Calculated properties

Crystal  Symmetry  Case  Theory  Magnitude of the slip vector [Å]
SnO2  P42/mnm  slip by [10-1] on (101), between atomic planes 1.03 Å apart  r2SCAN  5.736
ZnSe  F-43m  slip by 1/2[1-10] on (111), in the shuffle set, under 3% tensile strain along the plane's normal, counting the work against that constant stress  r2SCAN  4.007
PdGe  Pnma  slip by [010] on (101), between atomic planes 1.60 Å apart, axes b < a < c  r2SCAN  3.563
Zn  P63/mmc  slip by 1/3[1-100] on (0001)  r2SCAN  1.504
cubic ScAl3  Pm-3m  γ-line for a rigid shift of 1/2[110] on the (001) plane, glide plane in the 2.04 Å interlayer gap  r2SCAN  2.890
TaC  Fm-3m  slip by 1/2[1-10] on (110), under 2% compressive biaxial strain in the plane  r2SCAN  3.092
cubic BAs  F-43m  γ-line for a rigid shift of 1/6[11-2] on the (111) plane, slip between the narrowly spaced planes (glide set), 10×10²⁰ valence-band holes per cubic centimetre  r2SCAN  1.953
cubic W  Im-3m  γ-line for a rigid shift of 1/2[1-11] on the (110) plane, in-plane biaxial strain of +2% (positive = tensile)  r2SCAN  2.799
Ti2AlN  P63/mmc  slip by 1/3[2-1-10] on (01-10), between atomic planes 0.86 Å apart  r2SCAN  2.977
cubic AlIr  Pm-3m  slip on (110) with slip vector [001]  r2SCAN  2.994
hexagonal BeO  P63mc  γ-line for a rigid shift of 1/3[1-100] on the (0001) plane, glide-set plane, 2% in-plane biaxial tension  r2SCAN  1.585
hexagonal Re  P63/mmc  γ-line for a rigid shift of 1/3[-12-10] on the (10-10) plane, ε∥ = −2% (biaxial, in-plane, tension positive)  r2SCAN  2.704
cubic CdTe  F-43m  γ-line for a rigid shift of 1/2[1-10] on the (111) plane, shuffle-type slip, 2×10²⁰ e⁻/cm³ of free carriers  r2SCAN  4.637
cubic AlSb  F-43m  γ-line for a rigid shift of 1/2[1-10] on the (111) plane, shuffle-set slip, 2×10²⁰ valence-band holes per cubic centimeter  r2SCAN  4.368
cubic AlNi  Pm-3m  γ-line for a rigid shift of 1/2[1-11] on the (110) plane, in-plane biaxial strain of +2% (positive = tensile)  r2SCAN  2.530
hexagonal GaN  P63mc  γ-line for a rigid shift of 1/3[-12-10] on the (10-10) plane, n-type with n = 10×10²⁰ /cm³, glide between planes spaced 1.84 Å  r2SCAN  3.184
cubic AlAs  F-43m  γ-line for a rigid shift of 1/6[11-2] on the (111) plane, glide set, n-type, free carriers 10×10²⁰ /cm³  r2SCAN  2.318
tetragonal WSi2  I4/mmm  slip on (001) with slip vector [100], glide plane in the 1.32 Å interlayer gap  r2SCAN  3.211
cubic TiC  Fm-3m  γ-line for a rigid shift of 1/2[1-10] on the (110) plane, normal strain of +3% across the plane (positive = tensile), σ⊥ held at the resulting value and its work included  r2SCAN  3.060